Crystal & Case & Theory & Remark & Vertical photoluminescence energy for hole capture at charge +6 [eV] & Vertical optical ionization energy, hole to the valence band, initial charge state +7 [eV] \\
\hline
m-HfO$_{2}$ & P$_{\mathrm{O}}$ defect, on O bonded to 3 Hf at 2.08 Å on average, magnetization 0 μB per cell at charge +7 and 1 μB per cell at charge +6 & DD-r2SCAN & it has rearranged away from the named sites; one charge is never the lowest (negative U); an unsure charge correction; the host also self-traps holes; such values missed their lab check & 0.84 & 4.89 \\